DFT results

compound, symmetry, system, functional, remark, formation energy [eV]
C5MoTiZr3, Cm, "neutral molybdenum on the zirconium site (Mo_Zr) (site 1 of 3), 30-atom cell, μ_i = μ_i(pure element)", rev-vdW-DF2, doubtful: it includes the strain energy of another functional's geometry, 1.9
EuBrI, Pnma, "neutral I interstitial, 24-atom cell, from the pure elements", SevenNet-l3i5 (machine-learned potential), "doubtful: the cell, or its vacuum, may be too small for this result", 1.6
Ga2MnS2Se2, P1, "neutral selenium on the sulfur site (Se_S) (site 1 of 2), 35-atom cell, μ_i = μ_i(pure element)", hybrid DFT (HSE06), -, 0.2
Sn7Ge9, P3m1, "neutral Ge vacancy (site 2 of 9), 48-atom cell, Ge-rich", DFT-PBEsol, doubtful, 1.1
La4O12Zr3, R-3, "neutral vacancy on the oxygen sublattice (V_O) (3-fold site), 38-atom cell, μ_i = μ_i(pure element)", hybrid DFT (HSE06), doubtful: it includes the strain energy of another functional's geometry, 6.4
As3Sb2Sc6Te, C2/m, "neutral scandium interstitial (Sc_i), 36-atom cell, μ_i = μ_i(pure element)", vdW-DF2, doubtful: it includes the strain energy of another functional's geometry, 4.0
Al5Co4Ir, Cmmm, "neutral cobalt on the aluminum site (Co_Al) (next to 6 Al, 6 Co and 2 Ir), 40-atom cell, μ_i = μ_i(pure element)", PET-OMat-S (machine-learned potential), -, 1.8
CHf2N5Zr4, Pmmm, "neutral carbon on the nitrogen site (C_N) (site 2 of 3), 48-atom cell, μ_i = μ_i(pure element)", DFT-PBEsol, -, 1.8
CHfSZr, P-6m2, "neutral vacancy on the sulfur sublattice (V_S) (next to 6 Zr), 32-atom cell, μ_i = μ_i(pure element)", MACE-MPA-0 (machine-learned potential), -, 4.0
Ti4CrAlN2, P-6m2, "neutral Cr-on-Al antisite, 32-atom cell, from the pure elements", DFT (r2SCAN), -, 1.6
In3SbSe2, I4/mmm, "neutral selenium interstitial (Se_i), 30-atom cell, μ_i = μ_i(pure element)", SOGGA, doubtful: it includes the strain energy of another functional's geometry, 1.0
HfMn8Al3, P3m1, "neutral Al vacancy (next to 4 Al and 12 Mn), 36-atom cell, from the pure elements", PET-OMat-S (machine-learned potential), -, 3.2